Simulation summary

Ac$_{2}$SeSCl$_{2}$ (space group P$\bar{4}$m2) was studied in SevenNet-l3i5 (machine-learned potential), where its ΔE$_{mix}$ vs. F$\bar{4}$3m AcSCl and F$\bar{4}$3m AcSeCl equals 7.051 meV/atom.